{"formula": "monoclinic SnTiSi₈C₁₀", "sg": "Pm, #6", "xc": "LDA", "formation energy from the elements [eV atom⁻¹]": -0.08}
{"formula": "Cd2STe", "sg": "P3m1", "xc": "HSE06", "calculated band-gap energy [eV]": 0.98}
{"formula": "monoclinic HfTiO₄ (hafnium titanium oxide)", "sg": "P2₁/m, #11", "case": "(010) slab, 7.7 Å thick film", "xc": "HSE03", "electron affinity (EA) [eV]": 3.13}
{"formula": "monoclinic Nb₃Co₈Al intermetallic", "sg": "C2/m, #12", "xc": "PBEsol", "atomic volume [Å³ per atom]": 12.0}
{"formula": "orthorhombic W₂CoNi intermetallic", "sg": "Pmmm, #47", "xc": "PBE", "DOS within ~0.2 eV of EF [states/eV per atom]": 0.735, "average Fermi velocity [10⁵ m/s]": 3.735}
{"formula": "orthorhombic CsCNS", "sg": "Pnma, #62", "case": "(100) slab, 7.9 Å thick film", "xc": "PBE", "electron affinity (EA) [eV]": 1.29}
{"formula": "orthorhombic Ni₂GeSi", "sg": "Pmc2₁, #26", "xc": "LDA", "formation energy from the elements [eV atom⁻¹]": -0.48}
{"formula": "tetragonal Nb₂CN", "sg": "P4/mmm, #123", "case": "(110) slab, 6.6 Å thick film", "xc": "PET-OMAD-S (machine-learned potential)", "E_surf [J/m2]": 1.23}